Task: estimate the HSE03 result for a (100)-oriented film of Li<sub>2</sub>VAlO<sub>4</sub> (lithium vanadium aluminum oxide) (thickness: approx. 10 Å, indexing: ordered cell, substitution: Co for outermost V).
Answer: magnetization M 0.2 μB per atom

Task: estimate the r2SCAN result for intermetallic Fe<sub>3</sub>CoNi<sub>2</sub> [C2/m].
Answer: magnetization M 1.9 μB per atom

Q: What does PBE give for intermetallic Fe<sub>2</sub>CoNi [P4/mmm] (remark: doubtful: the cell's symmetry or starting geometry may have kept it from a lower structure)?
A: The magnetization M is 1.9 μB per atom.

Q: What does r2SCAN give for Co<sub>3</sub>Fe<sub>3</sub>P<sub>4</sub> (cobalt iron phosphide) [Pmm2]?
A: The magnetization M is 0.5 μB per atom.

Q: What does PBEsol give for L11 NiCu (remark: doubtful)?
A: The magnetization M is 0.1 μB per atom.

Task: estimate the PBE+D3(BJ) result for a sheet of Fe2AsI [P4mm] (1 layer).
Answer: magnetization M 1.3 μB per atom

Task: estimate the PBEsol result for the (10-10) surface of intermetallic RhCo [P6<sub>3</sub>/mmc] (film 9.1 angstroms in thickness).
Answer: magnetization M 1.2 μB per atom

Q: What does LDA give for the (110) surface of Fe3Sn [Fm-3m] (8.4 Å film)?
A: The magnetization M is 1.7 μB per atom.